DFT results

formula  space group  system  method  remark  result
the aqueous reaction HOCl + SiH2(SiH3)2 → HCl + SiH2(SiH3)(OSiH3)  -  undissociated molecules at 1 mol/L in pure water, no explicit solvent  ωB97M-V/C-PCM//B3LYP-D4  checked against only a few measurements  Gibbs energy of reaction at 25 °C -410.0 kJ/mol
reaction SiCl* → Cl* + Si* on Si/Ti-terminated Ti5Si3(0001)  -  -  rev-vdW-DF2  not checked against measurements; the program warned about an electronic state  reaction energy (each species adsorbed separately) -1.47 eV
InGaZnO4  No. 10  F at an interstitial site paired with a Sn-for-Ga substitution (F_i–Sn_Ga), Ga and Zn ordered in rows, charge +1, spin 1/2, about Cs symmetry, nucleus: Ga with 5 O at 1.90 to 2.01 Å, 2.01 Å from the atom with the most spin  r²SCAN on HSE06 geometries  -  net spin on the atom (in its Voronoi cell) -0.010 electrons
α-cristobalite SiO2(101) surface with 2.4 OSi(CH3)3 and 2.4 OH groups per nm²  -  C atom (in C7H6O; bonded to H, O and C, and to C of the surface) of reacted benzaldehyde (turned into C8H9O (with CH3 from the slab, on Si)), coverage 0.61 per nm²  r²SCAN+rVV10  one of several forms of this termination; other products may be lower  bond length C-H 1.10 Å; bond length C-O 1.42 Å; bond length C-C 1.51 Å; bond length C-C (to the surface) 1.53 Å; height above the adsorbate-free surface's top heavy atom -0.2 Å
SiH2I2 adsorbed on Si-terminated PtSi(011) (axes b < a < c)  -  -  detailed balance with unit sticking on rev-vdW-DF2  this method missed its lab check on binding energies  log10 of the desorption rate constant in s⁻¹ (200 °C) 11.2; log10 of the desorption rate constant in s⁻¹ (300 °C) 12.1; log10 of the desorption rate constant in s⁻¹ (400 °C) 12.7
(001)-oriented silicon (2×1 surface, bare apart from the active site)  -  band of the bend of GeH bonded to three Si (2 modes per cell) at the reacting site before the step H* + H* → H2(g) (at the two atoms of one dimer (Si-H and Ge-H)), 2.4 nm² cell  rev-vdW-DF2  not checked against measurements  infrared intensity (per cell, field normal to the surface) 0.1 km/mol
InP  No. 216  in tension along [110], other stresses relaxed  RPBE  the same calculation in r2SCAN missed its lab check  ideal tensile strength (first peak of the true stress) 9.95 GPa
amorphous Si3N4 with 4.3 NH2 and 4.3 NH per nm²  -  reaction N-H* + Hf(OtBu)4 → N-Hf(OtBu)3* + tBuOH (Hf(OtBu)4 = tetrakis(tert-butoxo)hafnium), 2.33 nm² cell, gas at 10 Pa  transition-state theory on HSE06-D3(BJ)//r²SCAN+rVV10  r2SCAN+rVV10 missed its lab check on sticking probabilities; its edge-sharing tetrahedra may be unusually reactive; one patch of a glass that a learned potential made; the slab has a lower form  log10 of the net rate per site in s⁻¹, ignoring competing reactions (150 °C) 4.1; log10 of the net rate per site in s⁻¹, ignoring competing reactions (250 °C) 3.0; log10 of the net rate per site in s⁻¹, ignoring competing reactions (350 °C) 1.4; log10 of the net rate per site in s⁻¹, ignoring competing reactions (450 °C) 0.3
wurtzite Al0.75Sc0.25N with 8.33% La on the cation sublattice  -  (0001) film at +1% biaxial strain, one quasi-random Al32Sc12La4N48 cell  HSE06 on r²SCAN+rVV10 geometries  this method missed its lab check  calculated band gap (counting any defect levels) 3.71 eV
gas-phase reaction SbH2(NiPr2) → SbH3 + iPrN=CMe2  -  -  ωB97M-V//PBE0-D3(BJ)  not checked against measurements  activation enthalpy at 298 K (one step) 257.8 kJ/mol; Gibbs energy of activation at 298 K and 1 bar (one step) 260 kJ/mol; Gibbs energy of activation at 500 K and 1 bar (one step) 260 kJ/mol; Gibbs energy of activation at 700 K and 1 bar (one step) 260 kJ/mol
fluorine-assisted abstraction NH3* + F* → NH2* + HF* on Mo(110) precovered with 10.7 F per nm²  -  1.12 nm² cell  rev-vdW-DF2  this method missed its lab check on clean surfaces' barriers; the layer has a lower arrangement that the search missed; the layer rearranges into a higher form than its reference, and a lower one may exist  energy of the transition state less that on the clean surface, both relative to the gas 0.20 eV
TiSi2  No. 70  Hf-for-Ti substitution (HfTi), with a the shortest axis and c the longest  PBEsol  not checked against measurements  formation energy relative to that of Hf's most stable site (extreme Ti-rich limit, where a native defect costs no energy) 0.00 eV; formation energy relative to that of Hf's most stable site (extreme Si-rich limit, where a native defect costs no energy) 0.00 eV; formation energy relative to that of Hf's most stable site (chemical potentials midway between their two extremes) 0.00 eV
bare Ru(0001) slab  -  reaction RuCpEt(CO)2 → Ru(C5H5)Et(CO)* + CO* (RuCpEt(CO)2 = dicarbonyl(cyclopentadienyl)(ethyl)ruthenium) at a full inhibitor layer of acetylacetone (enol) (bound by Hacac → C5H7O2* + ½ H2; 2.5 per nm²), less one molecule per cell,, 1.57 nm² cell  r²SCAN+rVV10  not checked against measurements; the top may be a constrained point on the way into the layer  transition-state energy (relative to the separated reactants) -0.38 eV; shift of the transition-state energy by the inhibitor (inhibited less uninhibited surface, each at its best site) 2.79 eV
Pca2₁ ZrO2  -  (111) film at 0% biaxial strain, uniform polarization reversal with oxygen crossing the cation planes, through Pbcm  LDA  the same calculation in r2SCAN+rVV10 missed its lab check; real films switch at far lower fields  intrinsic coercive field from the path's steepest slope (forward) 14.9 MV/cm; intrinsic coercive field from the path's steepest slope (backward) 14.9 MV/cm
wurtzite GaN  No. 186  missing N atom paired with an O-for-N substitution (VN–ON), in the lowest form on its migration path  r2SCAN  the pair may not be bound; a rival form or path lies close; not checked against measurements  relaxation volume (charge +2, Fermi level at the valence band top) 0.2 Å³; relaxation volume (charge +2, Fermi level at the conduction band bottom) 11.7 Å³
corundum (Al2O3)  -  missing Al atom paired with a Si-for-Al substitution (VAl–SiAl), charge -1, spin 1/2, about C1 symmetry  r²SCAN on HSE06 geometries  -  net spin on all the Al atoms -0.02 electrons; net spin on all the O atoms 1.02 electrons; net spin on all the Si atoms 0.00 electrons
gas-phase oxidative addition of CH3CH2I to Ru(dmbd)(CO)2 to give Ru(C2H5)(dmbd)I(CO)2  -  dmbd: 2,3-dimethylbutadiene  PBE0-D3(BJ)//ωB97X-D3(BJ)  the same calculation in ωB97M-V missed its lab check on transition metals' reaction enthalpies  reaction enthalpy at 298 K -87.7 kJ/mol
OH-terminated amorphous HfO2 (6.7 OH nm⁻²)  -  reaction imidazole → N2C3H3* + H* (by N-H scission), 1.19 nm² cell  r²SCAN+rVV10  this method missed its lab check on barriers; one patch of a glass that a learned potential made  activation barrier (from the adsorbed state) 0.63 eV; transition-state energy (relative to the separated reactants) -0.89 eV
bare W(110) slab  -  MoOF4 adsorbed on a full inhibitor layer of (dimethylamino)trimethylsilane (bound by SiMe3(NMe2) → SiC5H14N* + ½ H2; 2.0 per nm²), less one molecule per cell,, 1.48 nm² cell, gas at 10 Pa  transition-state theory on rev-vdW-DF2//r²SCAN+rVV10  not checked against measurements; with estimated vibrations  log10 of the equilibrium fractional coverage by the intact molecule, ignoring reactions (400 °C) 0.0
Si3H8* → SiH3SiHSiH3* + H* on Ru/Si-terminated RuSi(110) with the CsCl structure  -  -  harmonic transition-state theory on RPBE//rev-vdW-DF2  the surface itself rearranges; it probably has a faster way to split  log10 of the reaction probability per collision from the gas (300 °C) 0.0
amorphous In-Ga-Zn oxide (In:Ga:Zn = 2:1:2)  -  O atom (of a hydroxyl; neighbours Zn at 1.92 Å (which has 4 O), In at 2.18 Å (5 O); H at 0.990 Å; 0.99 Å from the defect) at interstitial H (charge +1; as a hydroxyl; nearest metals Zn at 2.4 Å, In at 2.5 Å, Ga at 2.5 Å, Ga at 2.5 Å and Zn at 2.6 Å)  r²SCAN with a full core hole  such values missed their lab check; a learned potential made the glass  shift of the onset of the O K-edge absorption (relative to the same atom without the defect) 1.31 eV; shift of the centroid of the O K-edge absorption (relative to the same atom without the defect) 0.58 eV
interstitial Al atom in amorphous SiOC with 9% C and no H  -  charge 0, mean over cells  r2SCAN  the glass is a bond-switching model  Bader charge of Al (at the start of migration) 2.07 e; net spin moment (at the start of migration) 1 μB; distance from Al to its nearest atom (at the start of migration) 1.71 Å; strain energy of the glass (at the start of migration) 8.55 eV
product complex of the gas-phase protolysis Ni(CH2CHCH2)Cp + HI → Ni(CH2CHCH2)I + CpH  -  singlet  ωB97M-V//ωB97X-D3(BJ)  not checked against measurements  enthalpy at 298 K relative to the separated reactants -61.7 kJ/mol
ZrF4(100) in the β phase  -  reaction Zr* + 4 F* + 3 Al(CH3)3(g) → Zr vacancy + ZrF(CH3)3(g) + 3 AlF(CH3)2(g) at a top Zr atom (originally bonded to 6 F), 1.54 nm² cell  RPBE//r²SCAN+rVV10  r2SCAN+rVV10 missed its lab check on which materials etch  overall reaction energy per atom removed 1.72 eV
surface reaction ZnCl2_ads → ZnCl_ads + Cl_ads on Rh(111) with 11.9 × 10¹⁴ cm⁻² of preadsorbed Zn  -  1.01 nm² cell  harmonic transition-state theory on optB88-vdW//rev-vdW-DF2  the same calculation in rev-vdW-DF2 missed its lab check on clean surfaces' barriers; the surface itself rearranges  log10 of the reaction probability per collision from the gas (300 °C) 0.0
AlEt3 adsorbed on bare TiN(111), ending in Ti  -  coverage 1.08 per nm², intact  vdW-DF2  the same calculation in r2SCAN+rVV10 missed its lab check; the program warned about an electronic state; may include a change of the slab's magnetic state; counts from the monomer, though the vapour can be largely dimers; at best metastable, as a reacted form is lower in r2SCAN+rVV10  adsorption energy (negative if bound) -1.58 eV
amorphous In2O3  -  In atom (bonded to 5 O and 1 H; to 6 O without the defect; 2.07 Å from the defect) at an O vacancy holding two H (charge 0; as two H on metals; the missing O was bonded to 4 In; nearest metals In at 2.0 Å, In at 2.2 Å, In at 2.3 Å, In at 2.6 Å and In at 3.7 Å)  r2SCAN  not checked against measurements; a learned potential made the glass; with the core hole its sign may differ  initial-state In 1s binding-energy shift (relative to its element's mean in the defect-free film) 0.12 eV; initial-state In 1s binding-energy shift (relative to the same atom without the defect) 0.49 eV
AlMe3 adsorbed on bare 4H-SiC(11-20)  -  coverage 0.93 per nm², intact  rev-vdW-DF2//r²SCAN+rVV10  the same calculation in r2SCAN+rVV10 missed its lab check; counts from the monomer, though the vapour can be largely dimers  adsorption energy (negative if bound) -2.96 eV
OH-terminated amorphous Ta2O5 (4.7 OH nm⁻²)  -  reaction Ru(EtCp)(dmpd) → Ru(EtCp)* + dmpd* (Ru(EtCp)(dmpd) = (2,4-dimethylpentadienyl)(ethylcyclopentadienyl)ruthenium), 1.27 nm² cell  HSE06-D3(BJ)//r²SCAN+rVV10  not checked against measurements; one patch of a glass that a learned potential made; the slab has a lower form  reaction energy (from the separated reactants to the adsorbed products) 1.13 eV
electron-impact cracking of FeBr(CO)4 gas to FeBr(CO)3⁺ + CO + 2e⁻  -  -  ωB97M-V//ωB97X-D3(BJ)  not checked against measurements; far from the other functionals  thermochemical threshold energy at 0 K 8.35 eV
CHC(C)OH on Ir(211)  -  -  rev-vdW-DF2  this method missed its lab check  formation energy (against CH4(g), H2O(g) and H2(g)) 2.39 eV
atomic chlorine adsorbed on Al-terminated RuAl(100)  -  -  optB88-vdW//rev-vdW-DF2  the same calculation in rev-vdW-DF2 missed its lab check on binding energies  harmonic free energy of adsorption at 10 Pa (200 °C) -3.29 eV; harmonic free energy of adsorption at 10 Pa (300 °C) -3.09 eV; harmonic free energy of adsorption at 10 Pa (400 °C) -2.90 eV